Calculated properties

amorphous In-Ga-Zn-O (In:Ga:Zn = 5:1:6), In atom (bonded to 5 O; 3.48 Å from the defect) at interstitial H (charge -1; as H on metal; nearest metals Zn at 1.7 Å, In at 1.9 Å, Zn at 2.2 Å, Zn at 3.3 Å and In at 3.5 Å) by DFT (r2SCAN) (remark: such values missed their lab check, which had only other elements; a learned potential made the glass; usually not the lowest form at this charge) => quadrupole coupling C_Q of ¹¹⁵In 214 MHz, field-gradient asymmetry η 0.72
OH-terminated α-cristobalite SiO2(101) with 4.9 single Si-OH groups per nm², gain peak (mostly the C-H stretch of CH2 bonded to two C) in the infrared difference spectrum (after less before, reacting groups only, field normal to the surface, 20 cm-1 line width) of the step O-H* + Ir(MeCp)(chd) → O-Ir(chd)* + MeCpH (chd = 1,3-cyclohexadiene), cell area 1.6 nm² by r2SCAN+rVV10 (remark: not checked against measurements; the product may have lower forms) => infrared intensity gained (per cell, as that of one line of the same height) 4.5 km/mol
hydroxylated wurtzite ZnO(0001), with 5.6 bridging OH per nm², surface O atom (bonded to H and Zn, and to Sn of the adsorbate; donating an H bond to O; 0.6 Å above the adsorbate-free surface's top heavy atom) beside the adsorbed product of the step O-SnMe(NMe2)2* + H2O → O-SnMe(NMe2)(OH)* + HNMe2 (earlier: SnMe(NMe2)3 binds at O-H and loses NMe2 as HNMe2), coverage 0.92 per nm² by HSE06 ΔSCF on r2SCAN+rVV10 geometries (remark: its lab check passed, but had no case like this; the slab has an unscreened polarization field; the slab's own field lowers the top's lines by roughly 0.2 eV against the substrate's; the product may have lower forms) => core-level O 1s binding energy (from the vacuum level of the adsorbate-free surface, calibrated to one measured line) 534.29 eV, core-level O 1s binding-energy shift (relative to the substrate's own line) 1.17 eV
clean anatase TiO2(101), N atom (bonded to 2 H and N; donating 2 H bonds to O) of intact adsorbed N2H4, adsorption density 0.86 nm⁻² by PBEsol ΔSCF on r2SCAN+rVV10 geometries => core-level N 1s binding energy (from the vacuum level of the adsorbate-free surface, calibrated to one measured line) 405.04 eV
gallium arsenide (GaAs), silicon-vacancy pair (Si_As–Vac_Ga), N↑ − N↓ equivalent to 1 μB at q = -1 and 0 μB at q = -2 by hybrid DFT (HSE06) (remark: one charge is never the lowest (negative U); such values missed their lab check) => relaxation energy (charge -1, from the geometry of charge -2) 0.09 eV, Huang Rhys factor (charge -1, from the geometry of charge -2) 7.4, effective phonon energy (charge -1, along the -1/-2 configuration coordinate) 11 meV, relaxation energy (charge -2, from the geometry of charge -1) 0.13 eV, Huang Rhys factor (charge -2, from the geometry of charge -1) 9.3, effective phonon energy (charge -2, along the -1/-2 configuration coordinate) 13 meV
gas-phase ion-pair formation e⁻ + Zr(vinyl)4 → Zr(vinyl)3⁺ (rearranged) + C2H3⁻ + e⁻ by CCSD(T)//ωB97X-D3(BJ) (remark: not checked against measurements) => thermochemical threshold energy at 0 K 8.47 eV
reaction RuO(chd)* → Ru(chd)* + O* on Ru(10-15) precovered with 11.8 O per nm², 1.35 nm² cell, chd: 1,3-cyclohexadiene by rev-vdW-DF2 (remark: this method missed its lab check on clean surfaces' barriers; the layer rearranges into a higher form than its reference, and a lower one may exist; the search may have missed a lower arrangement of the layer; it binds differently on the clean surface) => energy of the transition state less that on the clean surface, both relative to the gas 2.65 eV
an N vacancy near the interface of Al2O3 on Al0.25Ga0.75N(0001), 3.5 Å into the Al0.25Ga0.75N from interface 2, the N face, (000-1), of Al0.25Ga0.75N against Al2O3, at a site bonded to 4 Ga by hybrid DFT (HSE06) (remark: one site in one model; this method missed its lab check) => transition level above valence band of Al0.25Ga0.75N (+1/-1) 3.34 eV, transition level below conduction band of Al0.25Ga0.75N (+1/-1) 0.38 eV, transition level above valence band of amorphous Al2O3 (+1/-1) 4.38 eV, transition level below conduction band of amorphous Al2O3 (+1/-1) 1.06 eV
alpha-alumina [R-3c, no. 167], carbon-germanium pair (C_O–Ge_Al), charge 0, spin 1/2, about C1 symmetry, nucleus: Ge with 1 C at 1.83 Å and 5 O at 1.88 to 2.09 Å, part of the defect, 1.83 Å from the atom with the most spin by hybrid DFT (HSE06) (remark: the isotropic part lacks core polarization) => isotropic ⁷³Ge hyperfine coupling a 27.2 MHz, axial ⁷³Ge hyperfine coupling b (A∥ = a + 2b) -1.10 MHz
reaction Rh(hfac)* → Rh(CF3C(O)CC(CF3)O)* + H* on Rh(100), hfac: hexafluoroacetylacetonate by r2SCAN+rVV10//rev-vdW-DF2 (remark: this method puts whole depositions too far uphill; a bond is so stretched that an adsorbate may be little more than its pieces; a ligand is bound by another atom than usual) => reaction energy (each species adsorbed separately) -0.29 eV
SiO2 on the polar faces of 4H-SiC, C atom (bonded to 1 H at 1.10 Å and 3 Si at 1.86 to 1.87 Å; bonded to the added H; 1.0 Å into the 4H-SiC from the interface at the Si face (0001) of 4H-SiC) at a Si vacancy with added 2 H (charge 0; 3.0 Å into the 4H-SiC from the interface at the Si face (0001) of 4H-SiC) in a stack by HSE06 ΔSCF (remark: atoms' shifts narrowly missed their lab check; one small model of the interface) => core-level C 1s binding-energy shift (relative to the same atom without the defect) 0.07 eV
reaction Ir(C2H4)2(Cp)* → Ir(C2H4)(Cp)* + C2H4* on Si-terminated IrSi(011) (axes b < a < c) by RPBE//rev-vdW-DF2 (remark: this method puts whole depositions too far uphill) => reaction energy (each species adsorbed separately) -1.20 eV